Y2GeO4(CO3) (P-1, triclinic) by r²SCAN => elastic constant (C44) 39.6 GPa, elastic constant (C55) 65.2 GPa, elastic constant (C66) 45.2 GPa, elastic constant (C14) -2.8 GPa, elastic constant (C15) 3.3 GPa, elastic constant (C16) -1.3 GPa